DFT results

r²SCAN gives TaNbFe (space group Fmmm) (remark: doubtful: the average over energy may be far from the value at the Fermi level itself, and can even change the other way) a density of states within about 0.4 eV of the Fermi level of 1.089 states/eV per atom.

r2SCAN+D3(BJ) predicts that a freestanding sheet of silicon disulfide (SiS2) (180°-twisted bilayer with S directly above non-interfacial S) has an electron affinity of 5.02 eV.